First-principles data

With rev-vdW-DF2//r²SCAN+rVV10, we obtain for CF2 adsorbed on Si(100)-(2×1), with one OH and one H on each dimer, and every OH on the same side of the row (coverage 0.85 per nm², reacted: CHF2 (with H from the surface, on O)) (remark: not checked against measurements; other products may be lower) a reactive adsorption energy from the gas (negative if exothermic) of -2.68 eV.
Calculations on C2H4 adsorbed on dried amorphous SiO2, with strained, exposed Si and 1.4 free OH per nm² (coverage 0.69 per nm², reacted: 1 of its C on 1 Si, 1 of its C on 1 O, inserted into a surface bond, and in the surface 1 Si-O bond opened) with rev-vdW-DF2//r²SCAN+rVV10 (remark: the same calculation in r2SCAN+rVV10 missed its lab check; one small patch, and a learned potential made the glass; the surface is metastable, as it has a lower form; other products may be lower) yield a reactive adsorption energy from the gas (negative if exothermic) of -1.54 eV.